First-principles data

1. willemite-II Si3N4 (I-43d): PBE (remark: doubtful: it includes the strain energy of another functional's geometry) energy relative to the P63/m phase 81.50 meV atom⁻¹
2. beta-Ge3N4 (P63/m), started as P63: PBEsol energy relative to the P63/m phase 0.00 meV atom⁻¹
3. spinel tin nitride: PBE (remark: doubtful: it includes the strain energy of another functional's geometry) energy relative to the P63/m phase -148.5 meV atom⁻¹